Computed values

## titanium atom in place of aluminum at the Σ5 [001](310) symmetric tilt grain boundary in L12 Al3Sc, solute coverage of one atom per 1.06 nm²
RPBE results
remark: not checked against measurements
solute binding energy at the most stable site relative to a substitutional site in bulk Al3Sc, negative if bound: -1.26 eV